DFT results

formula	symmetry	case	functional	remark	ionization potential (IP) [eV]
LaInOSe2	P4/nmm	(100) slab, thickness t = 8.2 Å	r2SCAN+D4	-	4.86
Mo2SSe2Te	-	sheet	HSE06	doubtful	5.83
ordered Hf0.5Ti0.5S2	C2/m	2D sheet, 2-layer-thick film	r2SCAN+rVV10	-	6.41
Ag2HgGeSe4	I-42m	(100) slab, thickness t = 5.9 Å	r2SCAN	-	5.89